## PbSn4SeTe4 (I4mm)
r²SCAN+rVV10 results
computed min. direct gap: 0.292 eV